Simulation summary

| compound | space group | system | theory | remark | result |
|---|---|---|---|---|---|
| monoclinic hafnium oxide | P2_1/c | Sn substituting for Hf neighboring W substituting for Hf, charge -1, spin 1/2, about C1 symmetry, nucleus: O with 3 Hf at 2.09 to 2.20 Å and 1 Sn at 2.39 Å, 4.11 Å from the atom with the most spin | DD-PBE0 on HSE06 geometries | this charge is never the stable one; may be spin-contaminated | isotropic ¹⁷O hyperfine coupling a 55.0 MHz; axial ¹⁷O hyperfine coupling b (A∥ = a + 2b) 5.43 MHz; quadrupole coupling eQVzz/h of ¹⁷O -1.14 MHz; net spin on the atom (in its Voronoi cell) -0.050 electrons |
| alpha-alumina | - | Zr substituting for Al neighboring Zr substituting for Al, charge +1, spin 1/2, about D3 symmetry, nucleus: O with 2 Al at 1.86 Å and 2 Zr at 2.16 Å, 2.16 Å from the atom with the most spin, mean of 3 alike | PBEsol on HSE06 geometries | - | isotropic ¹⁷O hyperfine coupling a -5.28 MHz; axial ¹⁷O hyperfine coupling b (A∥ = a + 2b) -5.06 MHz; quadrupole coupling eQVzz/h of ¹⁷O -2.80 MHz; net spin on the atom (in its Voronoi cell) 0.051 electrons |
| ordered Hf0.5Zr0.5O2 | Pc | Sc substituting for Hf neighboring an O vacancy, polar orthorhombic phase, Hf and Zr in alternate (001) planes, charge 0, spin 1/2, on the O site with 2 Hf and 1 Zr at a mean 2.11 Å, about C1 symmetry, nucleus: O with 2 Hf at 2.02 to 2.20 Å and 1 Zr at 2.15 Å, 4.06 Å from the atom with the most spin | hybrid DFT (HSE06) | - | isotropic ¹⁷O hyperfine coupling a -7.93 MHz; axial ¹⁷O hyperfine coupling b (A∥ = a + 2b) -2.04 MHz; quadrupole coupling eQVzz/h of ¹⁷O 1.68 MHz; field-gradient asymmetry η 0.48; net spin on the atom (in its Voronoi cell) 0.038 electrons; net s spin on the atom (in its PAW sphere) 0.001 electrons |
| monoclinic zirconia | - | Mg substituting for Zr neighboring Nb substituting for Zr, charge -2, spin 1/2, about C1 symmetry, nucleus: O with 1 Nb at 2.01 Å and 2 Zr at 2.09 to 2.14 Å, 2.01 Å from the atom with the most spin | PBEsol on HSE06 geometries | - | isotropic ¹⁷O hyperfine coupling a 3.46 MHz; axial ¹⁷O hyperfine coupling b (A∥ = a + 2b) -2.93 MHz; net spin on the atom (in its Voronoi cell) 0.028 electrons |